According to PBEsol ΔSCF on r2SCAN+rVV10 geometries, a surface Ti atom (bonded to 7 Si, and to N and Ta of the adsorbate; 0.1 Å above the adsorbate-free surface's top heavy atom) beside reacted Ta(NtBu)(NEt2)3 (split into C12H29N3Ta (on Si and Ti) and C4H10N (on Si and Ti)) on clean C54-TiSi2(001) slab (surface coverage 0.64 nm⁻²) (remark: its lab check passed, but had no case like this; the thin slab distorts; the surface is metastable, as it has a lower form; other products may be lower) has a core-level Ti 2p3/2 binding-energy shift (relative to the substrate's own line) of 0.52 eV.